Simulation summary

Ir3Zn4 in P6_3/m, #176 / r²SCAN / interband imaginary permittivity ε″ at 3 eV: 16 / interband imaginary permittivity ε″ at 5 eV: 8.4
MgAg4Au4 in I4/mmm, #139 / r²SCAN / density of electronic states at εF: 0.28 per eV per atom
Y2Pd3Ag2 in C2/m, #12 / r²SCAN / ΔEf: -0.62 eV atom⁻¹
C12H8Cu3N14O6 in P-1, #2 / r2SCAN+rVV10 / 300 K effective density of valence-band states NV: 3e+20 cm^-3 / valence-band separation Ev1 − Ev2 within the VBM spin channel: 0.12 eV / energy offset to the valence-band maximum of the other spin channel: 0.32 eV